{"compound": "the gas-phase dissociative electron attachment e⁻ + Zr(NMe2)2(OH) → Zr(NMe2)(OH)⁻ + NMe2", "method": "ωB97M-V//ωB97X-D3(BJ)", "remark": "not checked against measurements", "thermochemical threshold E_th(0 K) [eV]": 3.44}
{"compound": "H-loss step Si3H8* → SiH3SiH2SiH2* + H* on the ScSi(010) slab (Sc/Si-terminated, bulk cell edges c < a < b)", "method": "harmonic transition-state theory on optB88-vdW//rev-vdW-DF2", "remark": "the same calculation in rev-vdW-DF2 missed its lab check on barriers; the program warned about an electronic state; it probably has a faster way to split", "log10 of the reverse rate constant in s⁻¹ at 300 °C, per site at unit coverages": 8.5}
{"compound": "neutral loss of OH on electron ionization of gaseous HfCl3(OH) (products: HfCl3⁺ + OH + 2 e⁻)", "method": "B2GP-PLYP-D3(BJ)//ωB97X-D3(BJ)", "remark": "not checked against measurements", "thermochemical threshold E_th(0 K) [eV]": 13.56}
{"compound": "the aqueous oxidation of the Ge-Ge bond of GeH2(GeH3)-GeH3 (a cluster model of germanium) by H2SO5", "system": "3 further explicit waters, etchant at 1 mol/L, its parts already together, one-step oxidation", "method": "PBE0-D3(BJ)/SMD//B3LYP-D4", "remark": "this method missed its lab check", "Gibbs free energy of the reactant complex relative to the separated reactants at 25 °C [kJ/mol]": 27.5, "Gibbs energy of the transition state relative to the separated reactants (2 Ge-O bonds form, Ge-Ge breaks and O-O breaks, 25 °C) [kJ/mol]": 118.2, "product-complex free energy at 25 °C, referenced to the free reactants [kJ/mol]": -341.4}
{"compound": "grain-boundary Ru in fcc Cu (Σ9 asymmetric tilt, planes (111)/(-1-15), axis [1-10])", "system": "areal solute density 1/1.00 nm⁻²", "method": "DFT-r2SCAN", "remark": "not checked against measurements", "surface segregation energy from a substitutional site in bulk Cu, solute at its most stable site on either fracture surface (negative if bound) [eV]": -0.04}
{"compound": "HF attack on Si(OH)3-OB(OH)3⁻, a cluster representing borosilicate glass, with Si–O bond breaking in aqueous medium", "system": "associative attack at 1 molar etchant, with 3 more water molecules included explicitly", "method": "ωB97M-V/SMD//B3LYP-D4", "remark": "this method missed its lab check; the change with temperature is unreliable", "effective activation Gibbs energy at 80 °C (maximum rise above the lowest preceding minimum, reactants included) [kJ/mol]": 68.8, "log10 of the per-bond transition state theory rate in s⁻¹ at 80 °C in 1 M etchant": 2.7}
{"compound": "bulk Al2O3 crystal", "space_group": "R-3c", "system": "etch reaction 1/2 Al2O3(s) + 3 HCOOH(g) → Al(HCOO)3(g) + 1.5 H2O(g)", "method": "HSE06-D3(BJ)//r2SCAN+rVV10", "remark": "only r2SCAN+rVV10 has a lab check's verdict", "overall ΔE per removed atom [eV]": 0.96}
{"compound": "Hf on In's site near the interface of amorphous Al2O3 on bixbyite In2O3(001)", "system": "3.7 Å into the bixbyite In2O3 from interface 1", "method": "DFT-HSE06", "remark": "one site in one model; shallow levels aren't counted", "thermodynamically stable charge state for all Fermi levels in the gap of bixbyite In2O3 [e]": 1}